First-principles data

| crystal | system | theory | remark | Mo 3d5/2 core-level binding energy (CLBE, Fermi-level reference, aligned to one measured peak) [eV] | XPS chemical shift of Mo 3d5/2 from the substrate component [eV] |
|---|---|---|---|---|---|
| clean Mo(110) | surface Mo atom (bonded to 10 Mo, and to Cl of the adsorbate; level with the adsorbate-free surface's top heavy atom; one of 7 alike) beside the adsorbed product of the step TiCl3* → TiCl2* + Cl* (earlier: TiCl4 dissociates at its bond to Cl), surface coverage 0.89 nm⁻² | PBEsol ΔSCF on r2SCAN+rVV10 geometries | its lab check passed, but had no case like this; the product may have lower forms | 227.71 | -0.19 |